First-principles data

Q: What does r2SCAN give for Bi<sub>2</sub>(SO<sub>4</sub>)(TeO<sub>3</sub>)<sub>2</sub> (C2/c, no. 15)?
A: The mean Bader basin volume (Bi) is 18.2 Å³, the mean Bader basin volume (Te) is 18.1 Å³, the mean Bader basin volume (S) is 3.6 Å³ and the mean Bader basin volume (O) is 14.8 Å³.

Q: What does r2SCAN+rVV10 give for C<sub>4</sub>H<sub>12</sub>AgNS<sub>5</sub> (Cc, no. 9)?
A: The mean Bader basin volume (Ag) is 21.0 Å³, the mean Bader basin volume (C) is 9.3 Å³, the mean Bader basin volume (N) is 7.3 Å³, the mean Bader basin volume (H) is 6.0 Å³ and the mean Bader basin volume (S) is 27.0 Å³.